Computed values

Formula & Case & Theory & Remark & ¹¹⁵In nuclear quadrupole coupling constant (C_Q) [MHz] & EFG asymmetry parameter η \\
\hline
amorphous-phase InGaZnO₄ & In atom (bonded to 6 O; 3.32 Å from the defect) at interstitial H (charge +1; as a hydroxyl; nearest metals In at 2.3 Å, Ga at 2.4 Å, In at 2.5 Å, Ga at 2.6 Å and Ga at 2.9 Å) & r²SCAN & such values missed their lab check, which had only other elements; a learned potential made the glass & 133 & 0.56 \\